Formula	Space group	Method	Mean S-site bond distance (CN = 3) [angstrom]
titanium zirconium molybdenum sulfide (Ti2ZrMoS8)	P2/m, monoclinic	rVV10	2.484
tin rhenium sulfide (SnReS4)	C2/m, monoclinic	r²SCAN+rVV10	2.501
manganese chromium sulfide (Mn2CrS6)	C2/m, monoclinic	rev-vdW-DF2	2.333
niobium tungsten molybdenum sulfide (NbWMoS6)	Cm, monoclinic	r²SCAN+rVV10	2.425